First-principles data

We ran r²SCAN ΔSCF on r²SCAN+rVV10 geometries on a C atom (in a molecule with no bond to the surface; bonded to 3 H and N) of intact adsorbed HNEtMe on a-SiO2 with OH coverage of 4.1 nm⁻² (surface concentration Γ = 0.69 nm⁻²) (remark: its lab check passed, but had no case like this; one small patch, and a learned potential made the glass; the surface is metastable, as it has a lower form; at best metastable, as a reacted form is lower) and found that its binding energy Eb of the carbon 1s level with respect to the vacuum level of the surface without adsorbates (calibrated to one measured line) is 291.42 eV.

We ran HSE06 (partly with r²SCAN force constants) + T-matrix on a Mo-on-Hf substitution (Mo_Hf) in baddeleyite-type HfO2 (defect charge of +2) (remark: not checked against measurements; the defect's scattering is probably a little low; a charged defect's resonance can depend on the cell's size; the host's anharmonic force constants fit less well than usual) and found that its lowest phonon scattering resonance frequency (sharp or broad) from phase-shift analysis is 6.2 THz.

We ran HSE06 ΔSCF on r²SCAN+rVV10 geometries on a C atom (bonded to 2 H, O and C; C-O 1.40 Å, C-C 1.52 Å) of intact adsorbed Ti(OEt)4 on hydroxylated alpha-phase Al2O3 (0001) with 15.3 × 10¹⁴ bridging OH groups per cm² (surface concentration Γ = 0.73 nm⁻²) (remark: its lab check passed, but had no case like this) and found that its binding energy Eb of the carbon 1s level with respect to the vacuum level of the surface without adsorbates (calibrated to one measured line) is 291.65 eV.

When an isolated Na adatom on H-covered Ru(0001) (1 ML H, fcc sites) is calculated with r²SCAN+rVV10, the minimum adatom–H distance in the ground-state adsorption geometry is 2.28 Å, the elevation above the unadsorbed surface's outermost atom at the energetically lowest site is 1.65 Å, the net Bader charge at the lowest-energy adsorption site is 0.88 e and the abs(ms) of the adatom from Hirshfeld partitioning, lowest-energy adsorption site is 0.00 μB.

When Ge on Ga's site next to interstitial O in beta-Ga2O3 (space group C2/m) (charge 0, spin 1/2, on the Ga site with 4 O at a mean 1.84 Å, about C1 symmetry, nucleus: Ga with 6 O at 1.94 to 2.10 Å, 2.9 Å from the atom with the most spin) is calculated with HSE06 (remark: this charge is never the stable one; the isotropic part lacks core polarization), the ⁶⁹Ga principal hyperfine coupling constant (smallest in magnitude) is -24.1 MHz, the intermediate-magnitude principal value of the ⁶⁹Ga hyperfine tensor is -24.7 MHz and the gallium-69 hyperfine parameter along the principal axis of strongest coupling is -26.0 MHz.